Calculated properties

- SrSnC (Cmmm): r²SCAN magnetic moment 0.00 μB/atom
- Mo$_2$SiO$_7$ (C2): r2SCAN+rVV10 (remark: the magnetic order is undecided) magnetic moment 0.07 μB/atom
- Ga3AlO3 (Cmc21): r²SCAN magnetic moment 0.00 μB/atom
- ordered CaTe$_{0.2}$S$_{0.8}$ (R$\bar{3}$m): r2SCAN+rVV10 magnetic moment 0.00 μB/atom
- YCF$_7$ (P$\bar{3}$): r2SCAN+rVV10 magnetic moment 0.00 μB/atom
- KTiCd$_5$ (P$\bar{1}$): r²SCAN magnetic moment 0.00 μB/atom
- Zn2TeS (P-4m2): r2SCAN+rVV10 magnetic moment 0.00 μB/atom
- Ru2Pd3Sb5 (P21/m): r2SCAN+rVV10 magnetic moment 0.00 μB/atom
- Si$_3$As$_2$S$_3$ (C2): r²SCAN magnetic moment 0.00 μB/atom
- Cr$_3$Ni$_3$Pd (P4/mmm): r²SCAN magnetic moment 0.08 μB/atom
- V$_5$Mn$_2$Zn$_3$ (Pmm2): r²SCAN magnetic moment 0.07 μB/atom
- Sr$_4$ON$_2$ (Pnma): r²SCAN magnetic moment 0.00 μB/atom
- ScMgPS (Pnma): r2SCAN+rVV10 magnetic moment 0.00 μB/atom
- Ho4Ga2AlSi2 (Amm2): r²SCAN (remark: 4f moments left out; the magnetic order is undecided) magnetic moment 0.01 μB/atom
- PaIr$_3$B$_2$ (P4/mmm): r²SCAN magnetic moment 0.00 μB/atom
- Li2PtS3 (C2/m): r2SCANh magnetic moment 0.00 μB/atom
- Mn$_3$Ir (I4/mmm): r²SCAN magnetic moment 0.00 μB/atom
- CrVTe4 (Pnma): r2SCAN+rVV10 magnetic moment 0.00 μB/atom
- Mg$_2$Ta$_8$V$_3$Be$_{36}$C$_{30}$ (P4/mmm): PBEsol magnetic moment 0.00 μB/atom
- Zr$_2$GeN$_4$ (Pnma): r²SCAN magnetic moment 0.00 μB/atom
- trigonal Au2RuMoO6 (gold ruthenium molybdenum oxide) (P3): r2SCAN+U (remark: the magnetic order is undecided) magnetic moment 0.07 μB/atom
- LiY$_4$Co$_3$C$_4$ (Fmmm): r²SCAN magnetic moment 0.00 μB/atom
- CaNi$_5$H$_7$ (P6$_3$mc): r²SCAN (remark: the magnetic order is undecided) magnetic moment 0.01 μB/atom
- beta-Fe$_2$O(PO$_4$) (I4$_1$/amd): r2SCANh magnetic moment 0.00 μB/atom